DFT results

- Zn2SnO4 (P4122) with 12.5% In substitution for Zn (3.1×10²¹ cm⁻³), periodically repeated neutral dopants, site with 4 O neighbors and point symmetry 2, r2SCAN lattice constants of the pristine host, no SOC: TASK on r2SCAN geometries (remark: the same calculation in HSE06 missed its lab check; another form is close in energy, and other methods may prefer it; the Fermi level is uncertain) Fermi level above the valence band edge 4.322 eV, rise of the absorption edge 1.428 eV
- one W atom adsorbed on the Rh(111) slab with an applied equibiaxial tensile strain of 3%: transition-state theory on RPBE with PBEsol's prefactor (remark: not checked against measurements) rate per path of hopping in the easiest direction (25 °C) 140000 s⁻¹, rate per path of hopping in the easiest direction (100 °C) 4e+06 s⁻¹, rate per path of hopping in the easiest direction (250 °C) 1.9e+08 s⁻¹, rate per path of hopping in the easiest direction (400 °C) 1.6e+09 s⁻¹
- (OH + H)/Si(100)-(2×1) (one pair per dimer, all OH on one side of the row), N atom (in a molecule with no bond to the surface; bonded to H and 2 Si; accepting an H bond from O, donating an H bond to O) of intact adsorbed SiMe3(NHSiMe3), coverage = 0.85/nm2: HSE06 ΔSCF on r2SCAN+rVV10 geometries (remark: its lab check passed, but had no case like this; the surface is metastable, as it has a lower form) core-level N 1s binding energy (from the vacuum level of the adsorbate-free surface, calibrated to one measured line) 402.38 eV
- zinc-blende Si0.5Ge0.5, Au_Si, an ordered alloy, charge 0, spin 1/2, about Cs symmetry, nucleus: Ge with 3 Si at 2.35 to 2.43 Å and 1 Au at 2.47 Å, 3.9 Å from the atom with the most spin: hybrid DFT (HSE06) (remark: not the lowest state that a search found; the ground state is unsure; sensitive to the k-mesh; rough, as it's sensitive to the k-mesh; the isotropic part lacks core polarization) principal ⁷³Ge hyperfine value (smallest in size) 19.6 MHz, principal ⁷³Ge hyperfine value (middle in size) 20.3 MHz, principal ⁷³Ge hyperfine value (largest in size) 35.5 MHz
- bare m-HfO2(001) surface, surface Hf atom (bonded to 6 O; 0.8 Å below the adsorbate-free surface's top heavy atom) beside intact adsorbed AlMe2Cl, coverage = 0.95/nm2: r2SCAN ΔSCF on r2SCAN+rVV10 geometries (remark: its lab check passed, but had no case like this; the surface is metastable, as it has a lower form; a bond of the surface opens; less sure for a transition metal in a compound) core-level Hf 4f7/2 binding-energy shift (relative to the substrate's own line) 0.00 eV, initial-state part of the Hf 4f7/2 shift (relative to the substrate's own line) -0.14 eV, final-state (screening) part of the Hf 4f7/2 shift (relative to the substrate's own line) 0.14 eV
- ZnInGaO4 in R3m, Mn on Zn's site, ordered model, charge +3, 2 unpaired electrons, no free-carrier scattering, 1e20 defects/cm³, 300 K, relaxation-time approximation: r2SCAN + T-matrix and Boltzmann transport (remark: this method missed its lab check on dopants that give free carriers; the defect's scattering is probably a little low; leaves out scattering by the defect's spin or reorientation; the real, disordered material conducts heat much less well) phonon frequency (below which 50% of the heat is carried) 1.3 THz, phonon mean free path (below which 50% of the heat is carried) 260 nm
- fluorinated α-Al2O3(0001), with 10.2 F per nm², ligand transfer F* + BCl3 → Cl* + BFCl2, which hands Cl to a top Al atom (originally bonded to 2 O and 2 F), 1.37 nm² cell: r2SCAN+rVV10 (remark: the starting site has a lower form) Cl-Al distance at the transition state (a bond that the reaction forms) 2.17 Å, B-F distance at the transition state (a bond that the reaction forms) 1.43 Å, B-Cl distance at the transition state (a bond that the reaction breaks) 2.45 Å, F-Al distance at the transition state (a bond that the reaction breaks) 1.95 Å, lower bound on the transition state's imaginary frequency 98 cm-1
- interstitial In near the a-HfO2/a-In3GaZn2O8 interface, on the amorphous HfO2 side of interface 1 at 0.5 Å, 5 O neighbours in the +3 state and 5 O + 1 Zn in the +1 state: hybrid DFT (HSE06) (remark: one site in one model; the defect moves or rebonds away from this site) net spin moment (charge state +3) 0.00 μB, length of the In atom's shortest bond, to O (charge state +3) 2.042 Å, intrinsic atomic orbital (IAO) charge of the In atom (charge state +3) 1.14 e
- amorphous Ta2O5 with 4.7 OH per nm², N atom (in C9H24N3Zr; bonded to 2 C and Zr; N-C 1.45 to 1.46 Å, N-Zr 2.07 Å) of the adsorbed product of the step O-H* + Zr(NEtMe)4 → O-Zr(NEtMe)3* + HNEtMe, coverage 0.79 per nm²: PBEsol ΔSCF on r2SCAN+rVV10 geometries (remark: its lab check passed, but had no case like this; one small patch, and a learned potential made the glass; the surface is metastable, as it has a lower form; the product may have lower forms) core-level N 1s binding energy (from the vacuum level of the adsorbate-free surface, calibrated to one measured line) 402.16 eV
- clean Ru(0001), P atom (bonded to 3 Cl, and to Ru of the surface) of intact adsorbed PCl3, coverage = 0.99/nm2: PBEsol ΔSCF on r2SCAN+rVV10 geometries (remark: not checked against measurements; at best metastable, as a reacted form is lower) core-level P 2p3/2 binding-energy shift (relative to P bonded to 3 Cl in gaseous PCl3, after adding the adsorbate-free surface's work function) -3.25 eV
- the aqueous cleavage of the In-O bond of In(OH)2(H2O)-OIn(OH)2(H2O) (a cluster model of In2O3) by two HF, 3 further explicit waters, etchant at 1 mol/L, its parts already together, a path on which the metal first binds the new group: PBE0-D3(BJ)/SMD//B3LYP-D4 (remark: this method missed its lab check; includes the metal's uptake of water; the metal may hold too few waters; forms with a further bridge, which can be much lower, were left out) Gibbs energy of the reactant complex relative to the separated reactants (25 °C) -83.5 kJ/mol, Gibbs energy of the first transition state relative to the separated reactants (In-F forms, 25 °C) -60.7 kJ/mol, Gibbs energy of the first intermediate relative to the separated reactants (with the bond whole and a new group other than water on the metal, 25 °C) -91.2 kJ/mol, Gibbs energy of the second transition state relative to the separated reactants (In-F forms, 25 °C) -62.9 kJ/mol, Gibbs energy of the second intermediate relative to the separated reactants (with the bond whole and a new group other than water on the metal, 25 °C) -107.2 kJ/mol, Gibbs energy of the third transition state relative to the separated reactants (In-O breaks, 25 °C) -71.6 kJ/mol
- NiAl in #221, vacancy-mediated migration of Cd, occupying the Al lattice site, associated with a missing Al atom: optB86b-vdW on r2SCAN geometries (remark: not checked against measurements; an upper bound; activation energies built on it missed their lab check) migration barrier (in all three dimensions) 1.96 eV, top of the highest hop in which the guest moves (above the lowest guest-vacancy pair) 1.65 eV
- single Al adatom at an A-type step on Al(111) with Ti in every other edge site: transition-state theory on PBEsol (remark: the same calculation in r2SCAN+rVV10 missed its lab check on barriers; the added element's arrangement is assumed) rate per path of hopping along the step's foot (25 °C) 71 s⁻¹, rate per path of hopping along the step's foot (100 °C) 11000 s⁻¹, rate per path of hopping along the step's foot (250 °C) 3.6e+06 s⁻¹, rate per path of hopping along the step's foot (400 °C) 8.9e+07 s⁻¹
- monoclinic Ga2O3, (F_O + Li_Ga) complex, charge: +2 e, spin: 3/2, sites: Ga (CN 4, avg. Ga–O 1.84 Å) and O (CN 4, avg. O–Ga 2.01 Å), point group: ~Cs: hybrid DFT (HSE06) (remark: the ground state is unsure) net spin on all the F atoms 0.00 electrons, net spin on all the Ga atoms -0.06 electrons, net spin on all the Li atoms -0.01 electrons, net spin on all the O atoms 3.06 electrons
- reaction of Sn(OH)2Cl2 with H2O to form Sn(OH)3Cl and HCl in the gas phase: ωB97M-V//ωB97X-D3(BJ) reaction enthalpy at 298 K 55.2 kJ/mol, Gibbs energy of reaction at 100 °C and 1 bar 53.7 kJ/mol, Gibbs energy of reaction at 200 °C and 1 bar 53.1 kJ/mol, Gibbs energy of reaction at 300 °C and 1 bar 52.3 kJ/mol, Gibbs energy of reaction at 400 °C and 1 bar 51.5 kJ/mol
- β-Si3N4(0001) with 6.0 NH2/nm² and 6.0 NH/nm², band of the O-C stretch of CH3 bonded to O (2 modes per cell) at the reacting site after the step N-H* + Si(nPr)(OMe)3 → N-Si(nPr)(OMe)2* + MeOH, computational cell 1.5 nm² in area: r2SCAN+rVV10 (remark: the product may have lower forms) mean length of the stretching bonds 1.422 Å, Cartesian force constant between the bond's two atoms (along the bond) 21.1 eV/Å², share of the named motion in the band 74 %